Computed values

DFT (PBEsol) predicts that a two-dimensional (2D) nanosheet of AsSbSTe$_{2}$ (under an in-plane biaxial strain of +1.5%) (remark: doubtful: the k-points may have missed a band edge, or a crossing of bands) has a calculated smallest valence-to-conduction band gap at the same k-point of 0.929 eV.